Computed values

The (001) surface of SrTeO3 (space group P2_1/c, No. 14) (outermost layer O, subsurface Sr, from the bulk band edges) was studied in HSE, where its conduction band minimum below the vacuum level equals 0.88 eV.
Within r2SCAN with HSE06 band edges, the Zr_Sr defect in Sr2Zr3O8 (space group C2/m, No. 12) (at the defect's most favorable μ limit) (remark: further charges may be stable) is found to have a defect formation enthalpy with the Fermi energy at midgap of -2.01 eV.
The (010) surface of SiTe2 (space group Ibam, No. 72) (outermost layer Te, subsurface Si, from the bulk band edges) was studied in r2SCAN+rVV10, where its conduction band minimum below the vacuum level equals 4.86 eV.
Within r2SCAN+rVV10, the (101) surface of CdZnSn2As4 (space group I-4, No. 82) (outermost layer As, subsurface Zn, As and Sn and, on the other side, outermost layer Cd, subsurface As) is found to have a mean E_surf of 0.88 J/m² and a mean tensile surface stress averaged over in-plane directions of 0.8 N/m.
Within HSE, the V_Se defect in Zn4SeS3 (space group P-43m, No. 215) is found to have a (0/2+) defect level above the top of the valence band of 1.53 eV, a (0/2+) defect level below the bottom of the conduction band of 1.53 eV, a (-/0) defect level above the top of the valence band of 2.81 eV, a (-/0) defect level below the bottom of the conduction band of 0.25 eV, a (2-/-) defect level above the top of the valence band of 2.88 eV and a (2-/-) defect level below the bottom of the conduction band of 0.18 eV.
Within HSE, Sc on Hf's site next to Y on Hf's site in HfZrO4 (space group Pc) (an ordered alloy) (remark: the host may rearrange around Sc_Hf–Y_Hf(+1)) is found to have a (0/+) defect level above the top of the valence band of 0.60 eV and a (0/+) defect level below the bottom of the conduction band of 4.98 eV.
Bi vacancy in BiSe2 (space group C2/m) (in the growth that favours it most) was studied in r2SCAN+rVV10 with HSE06 band edges, where its defect formation enthalpy with the Fermi energy at midgap equals 0.73 eV.
Within r2SCAN+U, a pair of Ni_Si and Si_Ni antisite defects in Ni2SiO4 (space group Fd-3m, No. 227) (charge: 0) is found to have an energy required to interchange two atoms on nearby lattice sites of 3.62 eV.
The V_Al defect in Ba3Al4O9 (space group P-1, No. 2) (Wyckoff 2i, at 0.41 0.18 0.81 in direct coordinates) was studied in r2SCAN with HSE06 band edges (remark: further charges may be stable), where its (2-/-) defect level above the top of the valence band equals 2.40 eV, its (2-/-) defect level below the bottom of the conduction band equals 3.02 eV, its (3-/2-) defect level above the top of the valence band equals 2.46 eV and its (3-/2-) defect level below the bottom of the conduction band equals 2.96 eV.
Within r2SCAN with HSE06 band edges, vanadium replacing cadmium in Cd4BeS5 (space group I-4, No. 82) is found to have an emission linewidth at room temperature for hole capture by the 0 charge state of 0.43 eV.
The (20-1) surface of Bi3In5S12 (space group C2/m) (ending in half a plane of In over 2 S, from the bulk band edges) was studied in r²SCAN, where its ionisation energy equals 6.80 eV.
Within r²SCAN, the (10-10) surface of NbC (space group P6_3/mmc, No. 194) (outermost layer 0.5 Nb (out of NbC), subsurface C (out of NbC), Nb (out of NbC), Nb0.5C (out of NbC) and NbC) is found to have a mean of the two principal surface stresses (tension positive) of 2.3 N/m.